Fe3Co2PtNi6 (space group No. 6)
functional: GGA-PBEsol
cell volume per atom: 11 Å³/atom

Mg4NbPd5 (space group No. 123), (101) face, 8.7 Å film
functional: HSE
mean density of states in a window of roughly ±0.2 eV centred on EF: 0.397 states/eV per atom

ordered Mg0.5Cd0.5S0.5Te0.5 (space group No. 160), (11-20) face, 10.8 Å film
functional: r2SCAN+D3(BJ)-ATM
IP: 5.6 eV

Ni3Fe (space group R-3m)
functional: HSE
net magnetization: 1.4 μB/atom
expt.: Ni3Fe (Cu3Au type, Pm-3m): saturation moment per atom 1.2 μB (ordered, approximate)

B2 VRu (space group Pm-3m), Ca substituting for V, 25% Ca
functional: DFT-LDA
mean density of states in a window of roughly ±0.4 eV centred on EF: 0.969 states/eV per atom

La2Cu4GeSbP2 (space group No. 24)
functional: vdW-DF3-opt2
mean density of states in a window of roughly ±0.4 eV centred on EF: 0.229 states/eV per atom

CrAl7 (space group No. 225), neutral He interstitial, 32-atom cell
functional: PBEsol+DMFT
largest persistent d-electron local moment in the paramagnet: 2.989 μB
largest equal-time local magnetic moment of any d shell: 3.364 μB

Ca5MnP4 (space group Cm), (010) surface, 8.1 Å film
functional: GGA-PBEsol
remark: not the ground state
calculated energy gap: 0.0 eV

ordered BeSnP0.5As1.5 (space group No. 5)
functional: GGA-PBEsol
remark: doubtful
average high-frequency dielectric constant: 12.97
static refractive index n(0) averaged over directions: 3.602

PdNiAuIn2 (space group No. 156)
functional: GGA-PBEsol
E_form: -0.2 eV per atom

Rh2Ga5 (space group No. 2), neutral Rh vacancy, 28-atom cell, Ga-rich
functional: WC
remark: doubtful: it includes the strain energy of another functional's geometry
formation enthalpy: 0.4 eV

CsRbMgMnF6 (space group No. 47)
functional: HSE
remark: doubtful: it includes the strain energy of another functional's geometry
ΔH_mix relative to Rb2MgMnF6 (P4/mmm) and Cs2MgMnF6 (P4/mmm): 1.617 meV atom⁻¹

Hf6ZnSn2 (space group No. 189), (10-10) face, 19.8 Å film
functional: HSE
mean density of states in a window of roughly ±0.2 eV centred on EF: 0.643 states/eV per atom

TaRh8 (space group No. 139), (100) face, 8.1 Å film
functional: N12
workfunction: 4.1 eV

Pt2Pd3Cu (space group No. 123), neutral N interstitial, 54-atom cell
functional: r2SCAN+rVV10
mean density of states in a window of roughly ±0.4 eV centred on EF: 1.168 states/eV per atom

CaRu2BSn2 (space group P4/mmm)
functional: PET-OMat-S (machine-learned potential)
cell volume per atom: 19 Å³/atom

TiSn2S2Te3Se (space group No. 8)
functional: r2SCAN+D3(BJ)
mass per unit volume: 5.501 g/cm^3
average nearest-neighbour interatomic distance: 2.635 Å
lattice parameter a: 14.53 Å
b-axis lattice constant: 3.743 Å
c-axis length: 9.319 Å
β angle of the conventional unit cell: 104.9 °

Zn3Se2Te (space group No. 186), (10-10) face, 7.1 Å film
functional: r²SCAN
IP: 5.4 eV

BaPd2SnSb (space group No. 11), (010) face, 7.0 Å film
functional: r²SCAN
average nearest-neighbour interatomic distance: 2.816 Å
z_max − z_min of the slab's atomic positions: 4.962 Å
separation of the closest pair of atoms: 2.586 Å

Y2CuAl3 (space group P3m1)
functional: r²SCAN
mean density of states in a window of roughly ±0.4 eV centred on EF: 0.432 states/eV per atom

MnCo3Al4 (space group No. 123), (110) face, 4.0 Å film
functional: PBEsol+SOC
workfunction: 4.7 eV

NaZr2TiF11 (space group No. 12)
functional: HSE
calculated maximum bandgap in the neighbourhood of the Fermi energy: 6.654 eV
calculated E_gap (HOMO-LUMO): 1.441 eV
maximum local spin moment: 1.671 μB

Mg6AuBi2 (space group No. 189), neutral Mg vacancy (10-fold site), 27-atom cell
functional: rMS-RPBEl
mean density of states in a window of roughly ±0.4 eV centred on EF: 0.348 states/eV per atom

La3CoAl3Sn2 (space group No. 157), neutral Sn-on-Al antisite, 27-atom cell, from the pure elements
functional: PET-OMat-S (machine-learned potential)
formation enthalpy: -0.1 eV

Sr3As2 (space group No. 164), Ge-on-As substitution, 1 in 12
functional: DFT-LDA
calculated maximum bandgap in the neighbourhood of the Fermi energy: 0.466 eV
calculated E_gap (HOMO-LUMO): 0.000 eV

PuBr3-type NdBr3
functional: rVV10+U
net magnetization: 0.8 μB/atom

ordered Ba0.5Sr0.5MgBi2 (space group No. 107), (100) face, 9.3 Å film
functional: HSE
calculated minimum direct band gap: 0.155 eV

wolframite InTaO4, Ni-on-Ta substitution, 1 in 4
functional: optB88-vdW
total magnetic moment per cell: 1 μB
maximum local spin moment: 0.358 μB

GaAl7N8 (space group Amm2), neutral Ga-on-Al antisite (site 5 of 5), 64-atom cell, from the pure elements
functional: HSE
remark: doubtful: it includes the strain energy of another functional's geometry
formation enthalpy: 2.4 eV

CrB-type ScSi (space group No. 63), Ta-on-Sc substitution, 1 in 14
functional: MS-PBEl
remark: doubtful: it includes the strain energy of another functional's geometry
energy of substitution: 1.1 eV

spinel Ni2GeO4, Cr-on-Ni substitution, 1 in 8
functional: GGA-PBEsol
calculated maximum bandgap in the neighbourhood of the Fermi energy: 0.456 eV
calculated E_gap (HOMO-LUMO): 0.000 eV

Ba6NiAu (space group P-31c), (10-10) surface, 13.3 Å film
functional: GGA-PBEsol
calculated energy gap: 0.0 eV